Simulation summary

* Hf2ZnN (R-3m), (11-20) surface, 9.6 Å film: LDA density of states within about 0.2 eV of the Fermi level 0.504 states/eV per atom
* LaMoN3 (P21/m): HSE06 density 5.507 g/cm³, mean distance to the nearest neighbour 1.969 Å, lattice constant a 5.784 Å, lattice constant b 3.876 Å, lattice constant c 7.873 Å, β of the conventional cell 108.9 °
* Li4SeO5 (C2/c), (001)-oriented surface, slab thickness = 15.5 Å: LDA (remark: doubtful: it includes the strain energy of another functional's geometry) surface energy 0.91 J/m²
* RbGaSbH (P3m1), (11-20) surface, 6.5 Å film: LDA electron affinity 2.68 eV
* Ba2Al3 (P-1), Zn replacing Al (site 1 of 2), 1/18 substitution: PET-OMat-S (machine-learned potential) substitution energy 0.03 eV
* PtAg3Zn4, (110) film, about 8 Å thick, with In for the outermost Ag: GAM density of states within about 0.2 eV of the Fermi level 0.358 states/eV per atom
* ordered Ta1.75Nb0.25C (P3m1), Ge replacing C (site 4 of 4), 1/16 substitution: MACE-MPA-0 (machine-learned potential) substitution energy 4.60 eV
* CaZn2AlSi (I-4m2), (100)-oriented surface, slab thickness = 10.0 Å: PBEsol surface energy 1.03 J/m²
* Ir2RhCo3 (P3m1): r2SCAN lowest optical phonon at the zone centre (negative if imaginary) 72.33 cm⁻¹
* YFe2Ga2C (P4/mmm), Lu replacing Y, 1/4 substitution: PBEsol substitution energy 0.24 eV
* CoPt3Cu4 (C2): r2SCAN magnetic moment 0.30 μB per atom
* LiRuO3 (P21/m), (001)-oriented surface, slab thickness = 21.3 Å: HSE06 work function 6.37 eV